DFT results

crystal	symmetry	case	functional	remark	on-site spring constant k_min of scandium in the most compliant direction [eV/Å²]	Sc self-force constant in the principal direction of intermediate stiffness [eV/Å²]	on-site force constant of Sc along the stiffest direction [eV/Å²]
ZnInGaO4	No. 160	point defect Sc_Zn, ordered approximant, net defect charge +1 e	PBEsol	-	18.3	19.1	19.2
4H-SiC	-	point defect Sc_Si, 4H phase, silicon k position, net charge -1 on the defect	HSE06	from a small supercell, whose images affect the defect strongly	17.9	22.3	22.3